First-principles data

vacuum-separated HfO2 (-111) slab containing 5 cation layers and constructed from the monoclinic structure (space group P21/c), with 4 H2O taken up on each face per 44 Å² cell / LDA on r2SCAN+rVV10 geometries (remark: not checked against measurements) / energy above the monoclinic bulk (space group P21/c), with H2O referenced to the free molecule at 0 K -229.0 meV per cation
vacuum-separated ZrO2 (010) slab containing 6 cation layers and constructed from the monoclinic structure (space group P21/c), with 4 H2O taken up on each face per 27 Å² cell / r2SCAN+rVV10 (remark: not checked against measurements) / energy above the monoclinic bulk (space group P21/c), with H2O referenced to the free molecule at 0 K -301.3 meV per cation
free-standing (001) slab of nonpolar orthorhombic (Pbcn) Hf0.5Zr0.5O2 with 6 cation layers, indexed on a 5.0 × 5.7 × 5.2 Å cell, Hf and Zr in alternate planes, with 1 H2O taken up on each face per 28 Å² cell / one-shot HSE06 on r2SCAN+rVV10 orbitals and geometries (remark: not checked against measurements) / energy above the monoclinic bulk (space group P21/c), with H2O referenced to the free molecule at 0 K 276.7 meV per cation / energy of the uncleaved crystal above the bulk monoclinic phase (space group P21/c) 82.6 meV per cation